First-principles data

bixbyite indium(III) oxide (Ia-3, #206), arsenic incorporated on the oxygen sublattice (As<sub>O</sub>), charge +2, spin 1/2, about C1 symmetry, nucleus: In with 4 O at 2.06 to 2.17 Å and 1 As at 2.43 Å, 2.43 Å from the atom with the most spin by DFT-HSE06 (remark: this charge is never the stable one) => indium-115 quadrupole coupling constant eQV_zz/h -182 MHz, quadrupolar asymmetry parameter η<sub>Q</sub> 0.21, integrated spin magnetization in the atom's Voronoi volume 0.004 electrons, spin-up minus spin-down s occupation in the atom's PAW sphere -0.004 electrons, p-projected spin magnetization within the atom's PAW sphere -0.002 electrons, atomic d spin population ρ<sub>d</sub> (PAW sphere) 0.003 electrons